Computed values

[r2SCAN] Al4BaPt4 (I4/m): calculated band gap = 0.00 eV
[r2SCAN] AlCr2 (P-3m1): calculated band gap = 0.00 eV
[HSE06] Ce2LiNa3O6 (C2/m): calculated band gap = 4.32 eV
[HSE06] Ca2CmNbO6 (Pc): calculated band gap = 4.93 eV
[HSE06] CoFeLi3O5 (C2/m): calculated band gap = 1.70 eV
[HSE06] Cs3La2NpTe6 (C2/m): calculated band gap = 1.79 eV
[HSE06] Lu2O4Zn (Fd-3m): calculated band gap = 4.18 eV
[r2SCAN] BiF3 (P63/mmc): calculated band gap = 5.87 eV